Calculated properties

## NbTe4 in P4/mcc
PET-OMAD-S (machine-learned potential) results
lowest ω_opt(Γ) (< 0 if imaginary): 67.10 cm-1

## Lu2AgTl in Fm-3m, at 3 GPa
PET-MAD-S 1.6 (machine-learned potential) results
lowest ω_opt(Γ) (< 0 if imaginary): 78.89 cm-1

## PdAgCuIn in P3m1
PBEsol results
lowest ω_opt(Γ) (< 0 if imaginary): 71.10 cm-1

## ReTe2, sheet
PBEsol results
lowest ω_opt(Γ) (< 0 if imaginary): 125.2 cm-1